| Compound | Space group | Theory | Volume-normalized absorption cross section of a small nanosphere in water (400–700 nm) [μm²/μm³] | Volume-normalized absorption cross section of a small nanosphere in water (700–1350 nm) [μm²/μm³] |
|---|---|---|---|---|
| RhAs2 | Pnnm, No. 58 | r2SCAN meta-GGA | 6.5 | 3.2 |
| ZrZn8 | I4/mmm, No. 139 | r2SCAN meta-GGA | 10 | 3.8 |
| Sc5ZrPd6 | Immm, No. 71 | r2SCAN meta-GGA | 29 | 6.6 |
| ZrTiSbAs | P6_3mc, No. 186 | r2SCAN meta-GGA | 13 | 5.6 |
| Y2RuIr3P4 | P-4m2, No. 115 | r2SCAN meta-GGA | 13 | 7.0 |
| Yb3Co2H12 | P-3m1, No. 164 | r2SCAN meta-GGA | 4.6 | 12 |
| Ni5AlSb | P4/mmm, No. 123 | r2SCAN meta-GGA | 19 | 2.8 |
| Mg4NiSn | Immm, No. 71 | r2SCAN meta-GGA | 10 | 2.8 |
| Sr2Ag5Zn12 | R-3m | r2SCAN meta-GGA | 17 | 2.4 |
| BaPd2Zn5 | Immm, No. 71 | r2SCAN meta-GGA | 25 | 3.0 |
| NbMoRh6 | P4/mmm | r2SCAN meta-GGA | 6.0 | 2.2 |
| ScRu6P4 | P-6m2, No. 187 | r2SCAN meta-GGA | 11 | 3.9 |
| LaAg4Sn | F-43m, No. 216 | r2SCAN meta-GGA | 14 | 3.3 |
| Sr5Cd2Sb5F | Cmcm, No. 63 | r²SCAN+rVV10 | 5.7 | 0.83 |
| Sc2ZrZn3 | P4/mmm, No. 123 | r2SCAN meta-GGA | 15 | 5.5 |
| Ba6Ge2ON | Fm-3m, No. 225 | r²SCAN+rVV10 | 14 | 5.2 |
| TiSeS | R3m, No. 160 | r²SCAN+rVV10 | 16 | 2.5 |
| Pt2RhGa | Fmmm, No. 69 | r2SCAN meta-GGA | 12 | 4.0 |
| Y3PdAu2In3 | P-62m, No. 189 | r2SCAN meta-GGA | 15 | 4.9 |
| Ni2PdSn | Fm-3m, No. 225 | r2SCAN meta-GGA | 23 | 6.3 |
| Sc3Zr2TaN6 | C2/m, No. 12 | r2SCAN meta-GGA | 49 | 2.7 |
| La2Pd2Al | P4/mbm | r2SCAN meta-GGA | 20 | 6.2 |
| Zr4AgZn3 | P4/mmm, No. 123 | r2SCAN meta-GGA | 15 | 5.1 |
| Ca3Pt9GeB2 | P-3m1, No. 164 | r2SCAN meta-GGA | 17 | 4.7 |